First-principles data

| crystal | symmetry | system | theory | remark | result |
|---|---|---|---|---|---|
| Al vacancy near the interface of SiO2 on the polar faces of Al0.25Ga0.75N | - | 0.6 Å into the Al0.25Ga0.75N from interface 1, the metal face, (0001), of Al0.25Ga0.75N against SiO2, at a site bonded to 3 N + 1 O | HISS | one site in one model; includes a wider rearrangement of the stack; the defect moves or rebonds away from this site; not converged with the cell's size; the same calculation in HSE06 missed its lab check | effective correlation energy U (negative for negative-U behavior), charge state +2 0.62 eV |
| gas-phase protolysis TaHCp2(OH)2 + H2O → TaCp2(OH)3 + H2 | - | - | ωB97X-D3(BJ) | - | r_Ta–O (new bond in product 1) 1.94 Å; Mayer bond index for the Ta-O bond formed in the first product 1.16; Hirshfeld partial charge on the Ta atom of the first product 0.72 e; newly formed H–H bond length in the second product 0.76 Å; Mayer bond order between the two newly bonded H atoms of the second product 1.00 |
| OH-terminated α-cristobalite SiO2(101) with 4.9 single Si-OH groups per nm² | - | band of the bend of OH bonded to Sn (mixed with the bend of OH bonded to Si; one mode per cell) at the reacting site after the step Sn-O-H* + HfCl4 → Sn-O-HfCl3* + HCl (earlier: SnCl4 binds at O-H and loses Cl as HCl, then H2O replaces the grafted group's Cl with OH, releasing HCl (three times)), cell area 1.6 nm² | r2SCAN+rVV10 | the product may have lower forms | contribution of the assigned motion to the band 48 % |
| rhombohedral LaAlO3 | R-3c | Zn migration by the interstitial mechanism, path: the lowest for long-range travel, charge +2 | HSE06 hybrid DFT | not checked against measurements | diffusion energy barrier 1.03 eV |
| a-In-Ga-O (cation ratio In:Ga = 3:1) | - | In atom (bonded to 6 O; to 5 O without the defect; 2.88 Å from the defect) at interstitial H (charge +1; as a hydroxyl; nearest metals In at 2.5 Å, In at 2.7 Å, In at 2.9 Å, In at 3.2 Å and In at 3.3 Å) | r2SCAN meta-GGA | not checked against measurements; a learned potential made the glass; without the cell's charged background, about 0.2 eV higher per unit of positive charge; with the core hole its sign may differ | initial-state ΔBE(In 1s) vs. the In mean in the defect-free film -0.13 eV; initial-state contribution to the In 1s binding energy shift, referenced to the same atom with no defect present -0.06 eV |
| hafnium diboride (HfB2) | P6/mmm, No. 191 | (10-10) surface plane, AlB2-type structure, relaxed 1×1 slab of 16.3 Å, cut between atomic planes spaced 0.91 Å, one face ending in Hf and the other in B, B-terminated face, B atom 0.53 Å deeper than the outermost atom | r2SCAN meta-GGA | r2SCAN probably overstates the clean faces' magnetism | outward relaxation relative to the bulk-terminated position 0.08 Å; in-plane displacement from the bulk position 0.00 Å; Bader charge -0.01 e; shortest B-B interatomic distance 1.656 Å |
| wz-GaN:Ca,Sn with 16.7% Ca and 16.7% Sn as percentages of all cation sites | - | unstressed, one Ga32Ca8Sn8N48 SQS, uniform polarity inversion across the flat-layer hexagonal state | r2SCAN+rVV10 | - | mean anion displacement relative to the cations 1.279 Å; average effective charge carried by an anion during switching -3.00 e |
| monoclinic gallium sesquioxide | - | Li_Ga center, charge +1, spin 3/2, on the Ga site with 4 O at a mean 1.84 Å, about Cs symmetry, nucleus: O with 2 Ga at 1.89 to 2.01 Å and 1 Li at 1.92 Å, 2.98 Å from the atom with the most spin, mean of 2 alike | DD-PBE0 on HSE06 geometries | the ground state is unsure | ¹⁷O Fermi contact term -20.7 MHz; A_dip(¹⁷O) (A∥ = A_iso + 2A_dip) -42.0 MHz; e²qQ/h for ¹⁷O -12.4 MHz; N↑ − N↓ in the atom's Voronoi cell 0.826 electrons |
| hafnium zirconate (HfZrO4) | P2_1, No. 4 | Pd_Zr center, alloy with an ordered atomic arrangement | DD-RSH-CAM | this charge state isn't settled | r_min(Pd–O), charge state q = +4 1.91 Å; distance of the Pd atom from the lattice site, charge +4 0.47 Å; r_min(Pd–O), charge state q = +2 1.92 Å; distance of the Pd atom from the lattice site, charge +2 0.32 Å; r_min(Pd–O), charge state q = 0 1.94 Å; distance of the Pd atom from the lattice site, charge 0 0.35 Å |
| interstitial Rh in amorphous Hf2Si2O5N2 | - | charge state +1, averaged over the lowest-energy site in each cell | r2SCAN meta-GGA | a learned potential made the glass | q_Bader(Rh) 0.45 e; total magnetisation 0.0 μ_B |
| nitrogen on the oxygen site near the interface of a-Al2O3 on a-InGaZn4O7 | - | distance to interface 1 = 6.4 Å, in a-InGaZn4O7, nearest neighbors 1 × Ga, 1 × In, 2 × Zn | TASK | one site in one model; one charge is only metastable; the glass itself may hold the carrier; includes a wider rearrangement of the stack; not converged with the cell's size; the same calculation in HSE06 missed its lab check | ε(+4/+3) − E_VBM, a-InGaZn4O7 -0.53 eV |
| H loss from adsorbed AlH(CH3)2 to give Al(CH3)2* and H* on the Al/Ir termination of IrAl(110) after preadsorption of 9.8 F atoms nm⁻² | - | surface cell area 1.02 nm² | harmonic transition-state theory on RPBE//rev-vdW-DF2 | the surface itself rearranges; an adsorbed state may be short-lived; the layer has a lower arrangement that the search missed; the saddle has no imaginary mode on a rigid slab; the layer rearranges into a higher form than its reference, and a lower one may exist; the search may have missed a lower arrangement of the layer; may include a further rebuilding of the surface | log10 of the backward rate constant in site⁻¹ s⁻¹ at 300 °C and unit coverages 5.7 |
| elemental ruthenium (Ru) | P6_3/mmc, No. 194 | arsenic atoms randomly occupying ruthenium lattice sites, concentration of 3.1 per 100 host sites, no thermal vibrations, isotropic average | r2SCAN + Kubo-Greenwood on PBEsol geometries | - | residual resistivity ρ_0 26.4 micro-ohm cm; specific residual resistivity of the defects ρ_0/c 8.4 μΩ cm per % of sites |
| a-Ga-Zn-O (cation ratio Ga:Zn = 2:1) | - | Zn atom (neighbours O at 2.01, 2.02 and 2.26 Å; H at 1.66 Å; nearest metal Ga at 2.85 Å; 1.66 Å from the defect) at an O vacancy holding one H (charge 0; as H on metal; the missing O was bonded to 2 Ga and 2 Zn; nearest metals Zn at 1.9 Å, Ga at 2.0 Å, Zn at 2.4 Å, Ga at 2.4 Å and Zn at 3.4 Å) | r2SCAN meta-GGA | a learned potential made the glass; it may ionize in a larger cell; this form is never the stable one in HSE06 | N_s↑ − N_s↓ in the atom's PAW sphere 0.007 electrons; atomic p spin population (PAW sphere) 0.017 electrons; n_d↑ − n_d↓ in the atom's PAW sphere 0.015 electrons |
| clean monoclinic HfO2(-111) slab | - | O atom (bonded to C; one of 3 alike) of intact adsorbed dicobalt hexacarbonyl tert-butylacetylene, adsorbate coverage of 0.76 per nm² | r2SCAN on r2SCAN+rVV10 geometries | at best metastable, as a reacted form is lower | atoms-in-molecules (AIM) charge on O in the ground state -1.21 e; peak-to-peak variation of the initial-state oxygen 1s shift among like atoms 0.24 eV |
| m-phase ZrO2 (P21/c) containing lanthanum at 9.38% and vanadium at 9.38% of all cations | - | zero external stress, random alloy modelled by one Zr26La3V3O64 SQS | r2SCAN+rVV10 | not checked against measurements | direction-averaged optical permittivity 5.11 |